r²SCAN gives an In atom (bonded to 6 O; 3.98 Å from the defect) at an O vacancy holding one H (charge +1; as H on metal; the missing O was bonded to 3 In; nearest metals In at 2.0 Å, In at 2.3 Å, In at 3.4 Å, In at 3.6 Å and In at 3.8 Å) in amorphous InZnO_x (In/Zn = 2/1) (remark: such values missed their lab check, which had only other elements; a learned potential made the glass; the sign means little, as η is near 1) a QCC C_Q for In-115 of 180 MHz and a η (EFG) of 0.97.
LAK on r2SCAN geometries gives an In atom (bonded to 5 O; to 6 O without the defect; 3.31 Å from the defect) at an O vacancy holding two H (charge +2; as one H on metal and a hydroxyl; the missing O was bonded to 4 In; nearest metals In at 2.1 Å, In at 2.5 Å, In at 2.6 Å, In at 3.1 Å and In at 3.7 Å) in amorphous 3:1:1 indium-gallium-zinc oxide (remark: such values missed their lab check, which had only other elements; a learned potential made the glass) a QCC C_Q for In-115 of 207 MHz.
LAK on r2SCAN geometries predicts that an In atom (with a share of the trapped electrons; neighbours O at 2.09, 2.10, 2.22 and 2.22 Å; nearest metal Ga at 2.70 Å; 3.15 Å from the defect) at interstitial H (charge -1; as a hydroxyl; nearest metals Ga at 2.3 Å, In at 2.3 Å, In at 2.6 Å, In at 2.9 Å and Ga at 2.9 Å) in amorphous 3:2:1 indium-gallium-zinc oxide (remark: such values missed their lab check, which had only other elements; a learned potential made the glass; it may ionize in a larger cell; metals trap two of the electrons, and in HSE06 such forms are almost never as stable as charge +1) has a QCC C_Q for In-115 of 247 MHz and a η (EFG) of 0.43.
HSE06 on r2SCAN geometries gives an In atom (bonded to 6 O; 2.72 Å from the defect) at interstitial H (charge +1; as a hydroxyl; nearest metals In at 2.4 Å, In at 2.7 Å, In at 2.8 Å, In at 2.9 Å and In at 3.7 Å) in In₂O₃ in the amorphous state (remark: such values missed their lab check, which had only other elements; a learned potential made the glass) a QCC C_Q for In-115 of -162 MHz.